{"formula": "CaMg₂Se₃", "sg": "Immm, orthorhombic", "xc": "vdW-DF2", "formation energy [eV/atom]": -1.6}